DFT results

CoIr₃Ge₂ (P6̄m2) / PBEsol / volume: 13.6 Å³/atom
CaGe₂S₃ (I4/mmm) / PBEsol / volume: 20.4 Å³/atom